- a-InGaZnO₄ at a low density of 5.53 g/cm³, O atom (bonded to 3 Ga; 3.48 Å from the defect) at interstitial H (charge -1; as a hydroxyl; nearest metals In at 2.6 Å, Ga at 2.6 Å, Ga at 3.1 Å, In at 3.3 Å and Ga at 3.4 Å): r2SCAN (remark: such values missed their lab check; a learned potential made the glass; metals trap two of the electrons, and in HSE06 such forms are almost never as stable as charge +1) oxygen-17 quadrupolar coupling C_Q 4.52 MHz, ηQ 0.23
- decomposition of chemisorbed or physisorbed HCN to surface-bound CN and H on Al/Sc-terminated Al₃Sc(111): rev-vdW-DF2 (remark: not checked against measurements; the surface itself rearranges) energy of reaction with all species adsorbed separately -0.07 eV
- a-InGaO (In:Ga = 1:1), O atom (neighbours In at 2.19 Å (which has 4 O), In at 2.20 Å (5 O), In at 2.21 Å (6 O), In at 2.24 Å (5 O); 2.76 Å from the defect) at an O vacancy (charge 0; the missing O was bonded to 2 In and 1 Ga; nearest metals Ga at 1.7 Å, In at 1.9 Å, In at 2.0 Å, Ga at 3.7 Å and In at 3.7 Å): r2SCAN ΔSCF (remark: not checked against measurements; a learned potential made the glass; the structure isn't a minimum in HSE06) O 1s XPS binding energy shift vs. the mean over O atoms in the defect-free film -0.18 eV
- TiN(100) (clean surface), surface Ti atom (bonded to 5 N, and to C of the adsorbate; 0.1 Å below the adsorbate-free surface's top heavy atom) beside reacted SiMe3Cl (split into C3H9Si (on N and Ti) and Cl (on Ti)), coverage = 0.86/nm2: r2SCAN ΔSCF on r2SCAN+rVV10 geometries (remark: its lab check passed, but had no case like this; other products may be lower) ΔBE(Ti 2p3/2) vs. the substrate peak -0.02 eV, ΔBE_initial(Ti 2p3/2) vs. substrate peak 0.05 eV, ΔBE_final(Ti 2p3/2) vs. substrate peak -0.07 eV
- boron nitride (BN) [P6₃/mmc], layered hexagonal structure, in tension along [0001], other stresses relaxed: rev-vdW-DF2 (remark: the same calculation in r2SCAN+rVV10 missed its lab check) ideal tensile strength (first maximum of the true stress) 2.07 GPa
- atom of arsenic in place of silicon at the coherent boundary between the (001) face of C54 TiSi₂ and the O-terminated (0001) face of α-quartz SiO₂, one solute per 0.59 nm² of interface, 1:1 surface-cell match, rotation angle 0.1°, SiO₂ under -2.9% and -3.4% in-plane strain, a shortest, c longest: PBEsol (remark: not checked against measurements; an idealized interface, with no sites tried inside the SiO2) segregation energy at the most stable site, relative to a substitutional site in bulk TiSi₂ (negative = favorable segregation) -0.44 eV
- the reaction CH3NC(CH3)(O)NCH3* → Me-amd* + O* on Ir(111), Me-amd: N,N'-dimethylacetamidinate: rev-vdW-DF2 dTS(C-O), breaking bond 1.80 Å, abs(ν_imag) at the TS, rigid slab 438 cm^-1, net atomic Bader charges summed over the adsorbate in the transition state -0.74 e, E_ZPE(TS) − E_ZPE(IS) -0.01 eV
- otherwise H-covered Ge(001)-2×1, strained by −3.0% in its plane, reaction Cl* + H* → HCl(g) (recombinative desorption) at neighbouring atoms of two dimers in one row (Ge-Cl and Ge-H), 2.41 nm² cell: RPBE//r2SCAN+rVV10 (remark: r2SCAN+rVV10 missed its lab check on barriers; a lower path may exist; the saddle may be that of another motion) reaction barrier 1.64 eV, reverse barrier height with respect to the products in their adsorbed state 0.01 eV, effective energy barrier including the desorption step (largest climb from any state to any later state) 1.64 eV
- oxygen vacancy in amorphous In–Ga–O (In:Ga = 3:1), 180-atom cell, configuration 4: DD-PBE0 + transition-state theory with r2SCAN prefactors (remark: a learned potential made the glass; not checked against measurements; the highest saddle's energy is only estimated; corrected for the glass's own relaxation; a lower path may be missing) activation energy of the defect's diffusivity at charge +2, 100 to 400 °C 1.10 eV, lg(D0 / cm² s⁻¹), charge state +2, Arrhenius fit over 100–400 °C -2.0
- β-Si3N4(0001) with 6.0 OH and 6.0 NH per nm², reaction O-H* + Hf(NO3)4 → O-Hf(NO3)3* + HNO3, 1.50 nm² cell, gas at 10 Pa: transition-state theory on optB88-vdW//r2SCAN+rVV10 (remark: r2SCAN+rVV10 missed its lab check on sticking probabilities; the slab has a lower form) lg(k_rev/s⁻¹), T = 250 °C 12.8, log10 of the fraction of impinging molecules that react at 250 °C -0.3
- neutral F atom interacting with a neutral Ti atom in vacuum, lowest-energy electronic solution found, classical scattering integral over the repulsive part of the pair potential, energy as ECM: scalar-relativistic Hartree-Fock (remark: not checked against measurements) transport cross-section σtr at E = 100 eV 2.21 Å², transport cross-section σtr at E = 300 eV 1.26 Å², transport cross-section σtr at E = 1000 eV 0.617 Å², transport cross-section σtr at E = 3000 eV 0.255 Å²
- the gas-phase ion-pair formation e⁻ + SnMe2(NH2) → SnMe(NH2)⁺ + CH3⁻ + e⁻: PBE0-D3(BJ)//ωB97X-D3(BJ) (remark: not checked against measurements) Eth (thermochemical, 0 K) 9.25 eV
- bare W(110) surface, reaction AlMe3 → C3H8Al* + H* (by C-H scission; AlMe3 = trimethylaluminium) at a full inhibitor layer of bis(dimethylamino)dimethylsilane (bound by SiMe2(NMe2)2 → SiC4H12N* + C2H6N*; 1.3 per nm²), 1.48 nm² periodic slab model: optB88-vdW//r2SCAN+rVV10 (remark: not checked against measurements; a higher saddle may lie on the way; from a constrained structure, not a true saddle; the top may be a constrained point on the way into the layer) ΔETS (vs. separated reactants) 0.07 eV, change in transition-state energy on inhibition, inhibited minus uninhibited, most favourable site on each surface 1.29 eV
- rock-salt hafnium(III) nitride [Fm-3m]: r2SCAN (remark: not checked against measurements) electron-phonon coupling constant λ 0.958, λtr 1.33, logarithmically averaged phonon energy ħω_log 22.1 meV
- polar Pca2₁ phase of Hf₀.₅Zr₀.₅O₂ with 3.12 cat.% Ca and compensating vacancies on 1.56% of O sites, (001) growth plane, +3% biaxial strain, disorder represented by a single quasi-random Zr₁₆Hf₁₅CaO₆₃ supercell: PBEsol (remark: not checked against measurements) mean static relative permittivity at constant strain 29.0, film k value (static, out-of-plane, fixed strain) 29.9, one third of the trace of the optical dielectric tensor 5.24, low-frequency dielectric constant along [100], the long axis, at constant strain 23.0, static dielectric constant along b at fixed strain 34.0, polar-axis (c) static dielectric constant, strain-clamped 29.9
- (100) face of Cu₂O with 5.6 bridging OH groups per square nanometer, as a model of natively oxidized copper, against amorphous SiO₂ with 4.1 OH groups per square nanometer, initial uptake of tricarbonyl(trimethylenemethane)ruthenium after the inhibitor aniline (100 Pa; a layer with a one-molecule gap in each cell wherever it stays), precursor partial pressure 10 Pa: transition-state theory on optB88-vdW//r2SCAN+rVV10 (no better than guessing on published processes) (remark: r2SCAN+rVV10 missed its lab check on sticking probabilities; first steps on ideal surfaces, not a film's selectivity; one patch of a glass that a learned potential made; the limits are for a further step that takes 1 s or no time; the reference surface relaxed to a lower form; the slab has a lower form; this approach missed its lab check on selectivity; uptake on oxidised Cu is rough) lower bound of log10 of the oxidized-Cu-to-SiO₂ uptake-rate ratio at 250 °C -11.9, lower bound of log10 of the oxidized-Cu-to-SiO₂ uptake-rate ratio at 350 °C -9.9, upper limit of log10 of the uptake rate on oxidized Cu over that on SiO₂ at 250 °C -9.7, upper limit of log10 of the uptake rate on oxidized Cu over that on SiO₂ at 350 °C -6.0
- copper (Cu) [Fm-3m], isolated 1.24 nm thick (111) slab, 6-atomic-layer slab, ordered N adsorption on the top side at a coverage of 9 × 10¹⁴ atoms/cm², conduction along [10-1] at 300 K: RPBE on rescaled r2SCAN geometries (remark: not checked against measurements) ballistic-limit G/W 11.6 G₀/nm, ballistic conductance normalised to cross-sectional area 0.704 ×10¹⁵ S/m², area-normalized ballistic conductance relative to bulk 0.630, bulk-normalized conductivity (CRTA, same τ as bulk) 0.399, fraction of the adsorbate-free film's ballistic conductance along the same lattice direction 0.617
- gas-phase electron-impact dissociative ionization e + IrOCl₃ → IrCl₃⁺ + O + 2e: B2GP-PLYP-D3(BJ)//ωB97X-D3(BJ) (remark: not checked against measurements; a ground state's spin is unsure) Eth (thermochemical, 0 K) 13.50 eV
- bare Pt(111) surface, reaction Hf(NMe2)4 → C8H23HfN4* + H* (by C-H scission; Hf(NMe2)4 = tetrakis(dimethylamido)hafnium) at a full inhibitor layer of bis(dimethylamino)dimethylsilane (bound by SiMe2(NMe2)2 → SiC6H17N2* + ½ H2; 1.2 per nm²), 1.67 nm² supercell, gas pressure 10 Pa: transition-state theory on optB88-vdW//r2SCAN+rVV10 (remark: not checked against measurements; an unconfirmed saddle; assumes that the H is carried off; other bonds change too; with estimated vibrations) log10 of the net turnover frequency in s⁻¹ at 150 °C, neglecting competing reactions 2.1, log10 of the net turnover frequency in s⁻¹ at 250 °C, neglecting competing reactions 0.5, log10 of the net turnover frequency in s⁻¹ at 350 °C, neglecting competing reactions -0.5
- Si2H6 adsorbed on bare cubic TaN(100), distorted, coverage 0.65 per nm², intact: rev-vdW-DF2 (remark: distant slab atoms move, so it may depend on the cell's size; the thin slab distorts; the surface is metastable, as it has a lower form; at best metastable, as a reacted form is lower in r2SCAN+rVV10) length of the shortest adsorbate-to-surface Si-N bond 1.76 Å
- the gas-phase reaction Co(MeCp)2 + HF → Co(MeCp)F + MeCpH: CCSD(T)//PBE0-D3(BJ) (remark: not checked against measurements; a ground state's spin is unsure; a large T1 diagnostic) reaction enthalpy ΔHr at T = 298 K 129.6 kJ/mol
- 4H-carborundum, scandium dopant on a silicon site, 1×10²⁰ cm⁻³ defects of charge -1 on quasi-cubic Si sites of the 4H lattice, at 300 K within the RTA, ignoring scattering by free carriers: PBEsol (partly with r2SCAN force constants) + T-matrix and Boltzmann transport (remark: the same calculation in r2SCAN missed its lab check on dopants that give free carriers; the defect's scattering is probably a little low; from a small supercell, whose images affect the defect strongly) cut-off frequency below which phonon modes account for 50% of the lattice heat conduction 2.9 THz, phonon MFP at 50% thermal conductivity accumulation 1200 nm
- an extra K atom in borosilicate glass with four B to 15 Si, charge +1, mean over cells: r2SCAN (remark: the glass is a bond-switching model) Q_Bader(K) at the saddle point of the migration path 0.93 e, total spin magnetic moment at the top of the migration barrier 0 μB, nearest-neighbor distance of K at the transition state of migration 2.70 Å, deformation energy of the glass at the diffusion transition state 0.44 eV
- OH-covered Cu₂O(100) (5.6 bridging OH per nm²), a model for native Cu oxide, reaction [C2H5O]* + HfCl4 → Cl* + [C2H5O]HfCl3 at a full inhibitor layer of ethanol (bound by EtOH + OH* → C2H5O* + H2O; 5.6 per nm²), 1.43 nm² periodic slab model: rev-vdW-DF2//r2SCAN+rVV10 (remark: not checked against measurements; a higher saddle may lie on the way; an unconfirmed saddle) ΔETS (vs. separated reactants) 0.69 eV, energy barrier with respect to the adsorbed state 0.99 eV